Computed values

Within PBEsol, SiC: 4H-SiC with 3 C, 1 P and 1 H added, and 1 Si removed, in charge state +1, structure 01592a is found to have an energy from the start of 1.14 eV.